DFT results

Crystal	Symmetry	System	experimental value	Method	Result
Cs2CdHgCl6	Fm-3m	-	-	GGA-PBE	density 4.249 g/cc; average nearest-neighbor distance 2.892 Å; lattice constant a 10.73 Å; mean bond length between the Cl site and its 2 nearest neighbours 2.684 Å
tetragonal Ta₂B	I4/mcm	-	density = 15.2 g/cm³ (tetragonal), a = 5.78, c = 4.86 Å (CuAl2 type (C16))	GGA-PBEsol	density 15.41 g/cc; average nearest-neighbor distance 2.450 Å; lattice constant a 5.755 Å; lattice constant c 4.850 Å; mean bond length between the B site and its 10 nearest neighbours 2.455 Å
tetragonal Hf₂TiO₆	I4/mmm	-	-	GGA-PBEsol	density 9.149 g/cc; average nearest-neighbor distance 2.134 Å; lattice constant a 3.500 Å; lattice constant c 14.84 Å; mean bond length between the Ti site and its 8 nearest neighbours 2.116 Å
monoclinic Ti₂NiCu	P2₁/m	-	-	DFT-LDA	density 6.964 g/cc; average nearest-neighbor distance 2.473 Å; lattice constant a 6.038 Å; unit cell dimension b 3.017 Å; lattice constant c 6.451 Å; ∠(a, c) of the conventional cell 117.8 °
trigonal CdCl₂	P3̄m1	-	CdCl2 (R-3m): density = 4.047 g/cm³ (298 K, specific gravity)	PBE+D3(BJ)	density 4.034 g/cc; average nearest-neighbor distance 2.657 Å; lattice constant a 3.861 Å; lattice constant c 17.53 Å; mean bond length between the Cl site and its 3 nearest neighbours 2.657 Å
cubic AlIn₃P₄	P4̄3m	uniaxial [110] strain of +1%	-	GGA-PBEsol	density 4.262 g/cc; average nearest-neighbor distance 2.447 Å; distance from indium to the closest atom in its first coordination shell 2.538 Å; largest In–ligand distance in the first coordination shell 2.545 Å; ⟨ε⊥⟩ -0.282 %
monoclinic Sc₄In₃YN₈	Pm	-	-	r²SCAN	density 6.103 g/cc; average nearest-neighbor distance 2.279 Å; lattice constant a 5.673 Å; unit cell dimension b 3.279 Å; lattice constant c 10.77 Å; ∠(a, c) of the conventional cell 99.99 °
tetragonal Ba₂TiRuO₆	P4/mmm	-	-	GGA-PBE	density 6.640 g/cc; average nearest-neighbor distance 2.166 Å; lattice constant a 4.007 Å; lattice constant c 8.092 Å; mean bond length between the Ru site and its 6 nearest neighbours 2.021 Å
monoclinic GaAlS₃	Cm	-	-	GGA-PBEsol	density 3.406 g/cc; average nearest-neighbor distance 2.292 Å; lattice constant a 15.35 Å; unit cell dimension b 3.607 Å; lattice constant c 6.966 Å; ∠(a, c) of the conventional cell 102.7 °
trigonal GaB₅N₅As	P3m1	-	-	r2SCAN+rVV10	density 3.931 g/cc; average nearest-neighbor distance 1.679 Å; lattice constant a 2.606 Å; lattice constant c 19.30 Å; mean bond length between the As site and its 3 nearest neighbours 2.271 Å
rhombohedral K₄ScTaCl₁₂	R3̄m	-	-	GGA-PBEsol	density 2.696 g/cc; average nearest-neighbor distance 2.570 Å; lattice constant a 7.008 Å; lattice constant c 35.09 Å; mean bond length between the Sc site and its 6 nearest neighbours 2.467 Å
cubic antiperovskite Mn₃ZnC	-	ferromagnetic (111) planes stacked antiferromagnetically	-	GGA-PBE	density 7.104 g/cc; average nearest-neighbor distance 2.073 Å
rock-salt YSe	-	-	a = 5.71 Å (rock-salt)	GGA-PBEsol	density 6.048 g/cc; average nearest-neighbor distance 2.846 Å; lattice constant a 5.691 Å; mean bond length between the Se site and its 6 nearest neighbours 2.846 Å
hexagonal Na₆GeS	P6̄m2	-	-	GGA-PBEsol	density 1.997 g/cc; average nearest-neighbor distance 2.928 Å; lattice constant a 5.088 Å; lattice constant c 8.998 Å; mean bond length between the Ge site and its 11 nearest neighbours 3.124 Å
cubic PbTiO₃	-	-	a = 3.97 Å (cubic); PbTiO3 (P4mm): density = 7.94 g/cm³	GGA-PBEsol	density 8.333 g/cc; average nearest-neighbor distance 2.124 Å; lattice constant a 3.923 Å; mean bond length between the Ti site and its 6 nearest neighbours 1.962 Å
cubic SrF₂	Fm3̄m	+1.5% (001) biaxial strain	unstrained SrF2 (fluorite, Fm-3m): density = 4.24 g/cm³	GGA-PBE	density 4.090 g/cc; average nearest-neighbor distance 2.549 Å; distance from fluorine to the closest atom in its first coordination shell 2.549 Å; largest F–ligand distance in the first coordination shell 2.549 Å; εzz (z normal to the (001) plane) -0.976 %